First-principles data

## orthorhombic NbLa<sub>3</sub>O<sub>7</sub> (space group #63), +0.8% uniaxial strain along [010]
GGA-PBEsol results
strain energy: 0.322 meV per atom
uniaxial normal stress (compression negative): 1.095 GPa

## high quartz (SiO<sub>2</sub>), +0.8% uniaxial strain along [0001]
non-SCC DFTB (tight binding) results
strain energy: 0.255 meV per atom
uniaxial normal stress (compression negative): 0.791 GPa

## wolframite-type TaGaO<sub>4</sub> (space group #13), +3% biaxial strain in the (001) plane
r²SCAN results
strain energy: 20.65 meV per atom
half-trace of the in-plane stress tensor (compression negative): 9.750 GPa

## Cd₄ZnSTeSe₃ (space group C2), +2.4% strain along [010], no Poisson relaxation
GGA-PBEsol results
strain energy: 2.964 meV per atom
uniaxial normal stress (compression negative): 1.593 GPa

## Cs6TeSO8F2 (space group F-43m), -3% biaxial strain in the (111) plane
GGA-PBEsol results
strain energy: 7.598 meV per atom
half-trace of the in-plane stress tensor (compression negative): -1.494 GPa

## rhombohedral NiCo<sub>4</sub>WSi<sub>9</sub> (space group #160), -2.4% uniaxial strain along [1-100]
MACE-MPA-0 (machine-learned potential) results
strain energy: 4.462 meV per atom
uniaxial normal stress (compression negative): -4.464 GPa

## orthorhombic Sr<sub>2</sub>Si<sub>3</sub> (space group #63), +2.4% biaxial strain in the (001) plane, other dimensions held
PET-OMat-S (machine-learned potential) results
strain energy: 8.322 meV per atom
half-trace of the in-plane stress tensor (compression negative): 2.115 GPa

## orthorhombic AlGa<sub>2</sub>PAs<sub>2</sub> (space group #44), -3% biaxial strain in the (010) plane
SevenNet-0 (machine-learned potential) results
strain energy: 15.50 meV per atom
half-trace of the in-plane stress tensor (compression negative): -3.674 GPa